crystal	symmetry	functional	remark	single-crystal elastic constant C11 [GPa]	single-crystal elastic constant C12 [GPa]	single-crystal elastic constant C13 [GPa]	single-crystal elastic constant C33 [GPa]	single-crystal elastic constant C44 [GPa]
RuNiSi	P4/nmm	PET-OMat-S (machine-learned potential)	doubtful: the cell is unstable against strain in DFT	206.1	251.0	183.9	353.6	77.09